zinc blende GaN with Sr on 12.5% of the cation sites and Sn on 12.5% of the cation sites (stress-free, one quasi-random Ga36Sr6Sn6N48 cell) was studied in r2SCAN+rVV10, where its average Bader charge per Ga atom equals 1.62 e, its average Bader charge per Sn atom equals 1.97 e, its average Bader charge per Sr atom equals 1.44 e and its average Bader charge per N atom equals -1.64 e.
Within rev-vdW-DF2, Al(CH3)2 on Al/Ni-terminated NiAl(110) with 3.2 preadsorbed PF3 per nm² (A = 0.94 nm²) is found to have a Bader charge on the adsorbate (net) of 0.56 e, a work function change upon adsorption, ΔΦ of -0.13 eV and a highest harmonic wavenumber of the adsorbate of 3068 cm^-1.
A Nb dopant on a Zr site paired with an O interstitial (Nb_Zr–O_i) in monoclinic zirconium oxide (charge -1, atom: Nb with 8 O at 1.94 to 2.48 Å, part of the defect) was studied in r²SCAN, where its ground-state partial charge on niobium from Bader analysis equals 2.78 e.
A Zn atom (bonded to 4 O; 2.77 Å from the defect) at an O vacancy with one H 2.6 Å away (charge -1; as H on metal; the missing O was bonded to 2 In and 2 Zn; the metals nearest to the vacant site are In at 1.6 Å, In at 1.9 Å, Zn at 2.6 Å, Zn at 2.7 Å and Zn at 2.9 Å) in amorphous In-Ga-Zn oxide (In:Ga:Zn = 5:1:6) was studied in r²SCAN (remark: such values missed their lab check; a learned potential made the glass; it may ionize in a larger cell; metals trap two of the electrons, and in HSE06 such forms are almost never as stable as charge +1; the sign means little, as η is near 1), where its zinc-67 quadrupolar coupling C_Q equals 26.2 MHz and its asymmetry parameter η of the electric field gradient tensor equals 0.98.
The band of the antisymmetric N-H stretch of weakly hydrogen-bonded NH2 bonded to Al and Mo (one mode per cell) at the reacting site after the step N-H* + MoO2Cl2 → N-MoO2Cl* + HCl on AlN(10-10) slab with a single H adsorbed on every top-layer N and a single NH2 on every top-layer Al (simulation cell of 0.9 nm²) was studied in r2SCAN+rVV10 (remark: not checked against measurements; the product may have lower forms), where its infrared intensity I⊥ (per cell, field perpendicular to the surface plane) equals 1.0 km/mol.
Co(acac)3 adsorbed on Si-terminated CoSi2(111) precovered with 4.0 Si per nm² (1.49 nm² cell, acac: acetylacetonate) was studied in RPBE//rev-vdW-DF2 (remark: the same calculation in rev-vdW-DF2 missed its lab check on clean surfaces), where its adsorption energy E_ads (negative = bound) equals 0.53 eV and its change in adsorption energy relative to the clean surface (positive = weaker binding) equals -1.01 eV.
An S atom (in C2H5S; bonded to C, and to Al of the surface) of reacted EtSH (split into C2H5S (on Al) and H (on O)) on clean a-Al2O3 slab (coverage = 0.90/nm2) was studied in PBEsol ΔSCF on r2SCAN+rVV10 geometries (remark: its lab check passed, but had no case like this; one small patch, and a learned potential made the glass; other products may be lower), where its S 2p3/2 BE (vs. E_vac of the adsorbate-free surface, one-point calibration to experiment) equals 167.08 eV.
Within r2SCAN molecular dynamics, the recoil ejection of AlCl2 from the surface of clean Al(100) surface after addition of 18.9 Cl/nm² (AlCl2 with 2 Al-Cl bonds to the surface given a translational kick straight out along the normal, its Al starting 1.30 Å under the highest atom, in a 1.27 nm² cell at 0 K) (remark: not checked against measurements) is found to have an outward translational energy of desorbed AlCl3 (estimated, 2.475 eV recoil) of 0.27 eV and an outward translational energy of desorbed AlCl3 (estimated, 3.663 eV recoil) of 1.24 eV.
Within r2SCAN+rVV10, the etch step (*O)SiF3 + HCOOH(g) → *OH + SiF3(OCHO)(g) (HCOOH breaking the last Si-O back bond; once the site has reacted with 2 HF) on (101)-oriented α-cristobalite SiO2 with 4.9 single surface silanol groups per square nanometer (in-plane cell area of 1.63 nm²) (remark: this method missed its lab check on barriers; a higher saddle may lie on the way; the saddle covers only a later part of the step; the saddle covers only part of the step; the saddle may be that of another motion) is found to have a reverse activation barrier with respect to the adsorbed final state of 0.44 eV.
The 11 O atoms (those within 4 Å of the defect) at an O vacancy (charge 0; the missing O was bonded to 4 Zn; nearest metals Zn at 1.6 Å, Zn at 1.9 Å, Zn at 1.9 Å, Zn at 3.0 Å and In at 3.6 Å) in amorphous In-Ga-Zn-O (In:Ga:Zn = 1:1:4) was studied in r²SCAN (remark: not checked against measurements; a learned potential made the glass), where its average initial-state O 1s BE shift vs. the same atoms in the defect-free cell equals -0.04 eV.
one Ti atom on a free-standing 1H-WS2 sheet missing one complete WS_6 trigonal prism was studied in HSE06+rVV10 on r2SCAN+rVV10 geometries (remark: not checked against measurements; the empty opening is metastable; leaving the opening costs more), where its Eb for penetration through the sheet, from the most stable site equals 0.42 eV.
A La dopant on a Hf site (LaHf) in hafnium zirconate (space group Pc) (total spin moment of 1 μB in the 0 charge state and 0 μB in the -1 charge state) was studied in HSE06 (remark: the same atoms are lower as another defect; such barriers missed their lab check, and real ones can be far lower), where its electron capture barrier Eb (classical, CCD, initial charge state q = 0) equals 1.50 eV.